First-principles data

formula & system & method & magnetization integrated over the atomic spheres of the CuCl at 20.61 fs [μB] & magnetization integrated over the atomic spheres of the CuCl at 37.28 fs [μB] & magnetization integrated over the atomic spheres of the CuCl at 63.94 fs [μB] & magnetization integrated over the atomic spheres of the CuCl at 90.71 fs [μB] & magnetization integrated over the atomic spheres of the CuCl at 130.9 fs [μB] & magnetization integrated over the atomic spheres of the CuCl at 184.48 fs [μB] \\
\hline
(110) surface of copper, initially bare, with 1.4 chlorine atoms added per square nanometer & recoil ejection of CuCl from the surface, kick along the outward normal to the group CuCl as a whole with ligands that it shared with its neighbours, which has 7 Cu-Cu and 1 Cl-Cu bonds to the surface and whose Cu lies 1.83 Å below the highest atom, 0.72 nm² cell at 0 K, one trajectory after a recoil of 4.452 eV & r²SCAN molecular dynamics & 0.00 & 0.00 & 0.00 & 0.00 & 0.00 & 0.00 \\